W on Hf's site next to a vacancy of O in monoclinic HfO2 in P21/c (charge -2, spin 1, on the O site with 3 Hf at a mean 2.08 Å, about C1 symmetry, nucleus: Hf with 7 O at 2.05 to 2.26 Å, 3.73 Å from the atom with the most spin) was studied in DD-PBE0 on HSE06 geometries (remark: the ground state is unsure), where its atomic spin population (Voronoi partitioning) equals 0.010 electrons. The Sc_Si–O_C pair in 4H-silicon carbide (4H polytype, charge 0, spin 1/2, on the hexagonal site of C and the quasi-cubic site of Si, about C1 symmetry, nucleus: C with 4 Si at 1.86 to 1.89 Å, 1.86 Å from the atom with the most spin, the higher in isotropic coupling's size of 2 such) was studied in r²SCAN on HSE06 geometries, where its atomic spin population (Voronoi partitioning) equals 0.055 electrons.